r2SCAN meta-GGA gives the orthorhombic NiNdSi2 (131) surface (space group Cmcm) an Ead of H using r²SCAN of -0.274 eV, a r²SCAN adsorption energy of CO of -1.92 eV and an E_ads(H) − E_ads(CO) (r²SCAN) of 1.65 eV. r2SCAN meta-GGA gives the trigonal Hf6CO2 (0001) surface (space group P-31m) (slab: large) an Ead of H using r²SCAN of -1.03 eV. r2SCAN meta-GGA gives the orthorhombic NiTaB (111) surface (space group Cmcm) an Ead of H using r²SCAN of -0.87 eV. r2SCAN meta-GGA gives the (0001) surface of Ta2AlC MAX phase (space group P63/mmc) an Ead of H using r²SCAN of -1.322 eV. r2SCAN meta-GGA predicts that the tetragonal Zr4HfN4 (001) surface (space group I4/m) has an Ead of H using r²SCAN of -0.69 eV. r2SCAN meta-GGA gives the tetragonal Au5Sc4Ca (001) surface (space group P4/mmm) an Ead of H using r²SCAN of -0.447 eV, a r²SCAN adsorption energy of CO of -1.27 eV and an E_ads(H) − E_ads(CO) (r²SCAN) of 0.83 eV. r2SCAN meta-GGA predicts that the hexagonal Ni4CoY (0001) surface (space group P-6m2) (slab: large) has an Ead of H using r²SCAN of -1.14 eV, an Ead of O using r²SCAN of -1.50 eV and an E_ads(H) − E_ads(O) (r2SCAN) of 0.36 eV. r2SCAN meta-GGA gives the orthorhombic NiYGe2 (131) surface (space group Cmcm) an Ead of H using r²SCAN of -0.222 eV, a r²SCAN adsorption energy of CO of -1.76 eV and an E_ads(H) − E_ads(CO) (r²SCAN) of 1.53 eV. r2SCAN meta-GGA predicts that the (104) surface of MnFe3Al4 (space group P4/mmm) has an Ead of H using r²SCAN of -0.551 eV, a r²SCAN adsorption energy of CO of -1.70 eV and an E_ads(H) − E_ads(CO) (r²SCAN) of 1.15 eV. r2SCAN meta-GGA predicts that the tetragonal PtRh3 (112) surface (space group I4/mmm) has an Ead of H using r²SCAN of -0.629 eV, a r²SCAN adsorption energy of CO of -2.11 eV and an E_ads(H) − E_ads(CO) (r²SCAN) of 1.48 eV. r2SCAN meta-GGA gives the (010) surface of Zr2BN (space group Cmcm) an Ead of H using r²SCAN of -0.747 eV. r2SCAN meta-GGA gives the tetragonal PbCd8Ag4 (100) surface (space group I4/mmm) an Ead of H using r²SCAN of 0.234 eV, a r²SCAN adsorption energy of CO of -0.09 eV and an E_ads(H) − E_ads(CO) (r²SCAN) of 0.32 eV. r2SCAN meta-GGA predicts that the (11-21) surface of GdMgGa (space group P-62m) has an Ead of H using r²SCAN of -0.97 eV, an Ead of N using r²SCAN of -1.60 eV and an E_ads(H) − E_ads(N) (r2SCAN) of 0.63 eV. r2SCAN meta-GGA predicts that the (10-10) surface of KMo3Se3 (space group P63/m) has an Ead of H using r²SCAN of 0.96 eV, an Ead of N using r²SCAN of 2.08 eV and an E_ads(H) − E_ads(N) (r2SCAN) of -1.122 eV. r2SCAN meta-GGA predicts that Hf5Sn3 (space group P63/mcm) (remark: −1.35 eV on another face) has an Ead of H using r²SCAN of -1.55 eV. r2SCAN meta-GGA predicts that the monoclinic AlRhSi (100) surface (space group P21/m) has an Ead of H using r²SCAN of -0.544 eV, a r²SCAN adsorption energy of CO of -0.51 eV and an E_ads(H) − E_ads(CO) (r²SCAN) of -0.04 eV. r2SCAN meta-GGA gives the (0001) surface of hcp Ag (space group P63/mmc) an Ead of H using r²SCAN of 0.17 eV, a r²SCAN adsorption energy of OOH of 3.835 eV and an E_ads(H) − E_ads(OOH) (r²SCAN) of -3.67 eV. r2SCAN meta-GGA gives orthorhombic Mo7Ta (space group Immm) an Ead of H using r²SCAN of -0.99 eV, an Ead of S using r²SCAN of -3.31 eV and an E_ads(H) − E_ads(S) (r2SCAN) of 2.32 eV. r2SCAN meta-GGA predicts that the (110) surface of Sc5Rh4Ge10 (space group P4/mbm) (slab: large) has an Ead of H using r²SCAN of -0.62 eV. r2SCAN meta-GGA predicts that the (103) surface of TaRu3Si2 (space group P4/mmm) has an Ead of H using r²SCAN of -1.075 eV. r2SCAN meta-GGA gives the orthorhombic Nb7B4C4 (001) surface (space group Immm) an Ead of H using r²SCAN of 0.28 eV. r2SCAN meta-GGA gives the monoclinic Hf4N3 (31-1) surface (space group C2/m) (slab: large) an Ead of H using r²SCAN of -0.60 eV. r2SCAN meta-GGA predicts that the tetragonal GaIr2Ba3 (103) surface (space group P4/mmm) (slab: large) has an Ead of H using r²SCAN of -0.915 eV. r2SCAN meta-GGA predicts that the tetragonal Ni12Mn3Ta (114) surface (space group P4/mmm) has an Ead of H using r²SCAN of -0.77 eV, an Ead of Cl using r²SCAN of -2.02 eV and an E_ads(H) − E_ads(Cl) (r2SCAN) of 1.25 eV. r2SCAN meta-GGA gives the rhombohedral Al7Ta6 (01-12) surface (space group R-3m) (slab: large) an Ead of H using r²SCAN of -0.78 eV. r2SCAN meta-GGA predicts that the orthorhombic NbTiHfC3 (010) surface (space group Imm2) has an Ead of H using r²SCAN of -0.28 eV, a r²SCAN adsorption energy of OH of -0.562 eV and an E_ads(H) − E_ads(OH) (r²SCAN) of 0.28 eV. r2SCAN meta-GGA predicts that the G-phase Ni16V6Si7 (111) surface (slab: large) has an Ead of H using r²SCAN of -1.07 eV, a r²SCAN adsorption energy of OH of -2.04 eV and an E_ads(H) − E_ads(OH) (r²SCAN) of 0.96 eV. r2SCAN meta-GGA gives the (10-1) surface of Ta2S3 (space group P21/m) an Ead of H using r²SCAN of 0.23 eV. r2SCAN meta-GGA predicts that tetragonal Zr4ScN5 (space group I4/m) has an Ead of H using r²SCAN of -0.27 eV. r2SCAN meta-GGA predicts that the orthorhombic Ni6Fe5Ge (123) surface (space group Immm) has an Ead of H using r²SCAN of -0.68 eV, a r²SCAN adsorption energy of CH3 of 0.23 eV and an E_ads(H) − E_ads(CH3) (r²SCAN) of -0.91 eV. r2SCAN meta-GGA gives the orthorhombic CoFe5 (010) surface (space group Cmmm) an Ead of H using r²SCAN of -0.79 eV, an Ead of N using r²SCAN of -1.23 eV and an E_ads(H) − E_ads(N) (r2SCAN) of 0.43 eV. r2SCAN meta-GGA predicts that the monoclinic Zr4NaTe2Se6 (001) surface (space group C2/m) has an Ead of H using r²SCAN of 0.46 eV, an Ead of N using r²SCAN of -0.17 eV and an E_ads(H) − E_ads(N) (r2SCAN) of 0.625 eV.